1. bare (001)-oriented C54 TiSi2 compared to amorphous HfO2 having 6.7 OH sites per square nanometer, initial uptake of MoO2Cl2 after the inhibitor 3-hexyne (100 Pa; a layer with a one-molecule gap in each cell wherever it stays), 10 Pa precursor partial pressure: transition-state theory on optB88-vdW//r²SCAN+rVV10 (no better than guessing on published processes) (remark: r2SCAN+rVV10 missed its lab check on sticking probabilities; first steps on ideal surfaces, not a film's selectivity; one patch of a glass that a learned potential made; the slab has a lower form; this approach missed its lab check on selectivity; uptake on TiSi2(001) may be too high) log10 of the uptake rate on TiSi2(001) over that on HfO2 (250 °C) 0.0, log10 of the uptake rate on TiSi2(001) over that on HfO2 (400 °C) 0.0, log10 of the uptake rate on TiSi2(001) over that on HfO2 (550 °C) 0.1